Computed values

formula, symmetry, system, method, ΔE_sub [eV]
Cs2ZrI6, Fm-3m, "Ti substituting for Zr, 1 in 4", GGA-PBEsol, 1.1